InGaZnO4 in a low-density amorphous state at 5.53 g/cm³, O atom (bonded to 3 In and 1 Zn at 1.93 to 2.47 Å), quenched sample no. 6, free of defects by r2SCAN with semicore states (remark: such values missed their lab check; a learned potential made the glass; the sign means little, as η is near 1) -> quadrupole coupling C_Q of ¹⁷O 1.95 MHz